Simulation summary

Formula & Symmetry & Case & Method & Remark & Maximum spin magnetic moment on a single atom [μB] \\
\hline
CrTeO4F & C2/c, No. 15 & - & PBE+U & - & 2.900 \\
rhombohedral FeBi$_{2}$ScO$_{6}$ & R3, rhombohedral & -1.5% uniaxial strain parallel to [0001] & optB88-vdW & not the ground state & 3.925 \\
orthorhombic AlNiKF$_{6}$ & Imma, orthorhombic & - & PBE+U & - & 1.840 \\
cubic CrAu$_{2}$TlF$_{6}$ & Fm$\bar{3}$m, cubic & - & PBE+U & - & 2.920 \\